Computed values

formula, space group, theory, result
Sc4O, Cmce, "r²SCAN+rVV10, from the optical spectrum", conduction-electron plasma energy 2.21 eV
stannite CuZn2GaSe4, -, Boltzmann equation in r²SCAN+rVV10, "relative coherence contribution to the lattice thermal conductivity at 300 K (BTE, r2SCAN) 1.71 %; κ_ph anisotropy ratio (max/min, 300 K, r2SCAN-BTE) 1.09; κ_lat along the lowest-conductivity axis (T = 300 K, BTE, r²SCAN) 10.01 W/m·K; ⟨Γ/ω⟩ (phonon BTE, r2SCAN, 300 K) 1.38 %; Tr(κ_L)/3 at 300 K from DFT (r2SCAN) and the Boltzmann transport equation 10.31 W/m·K"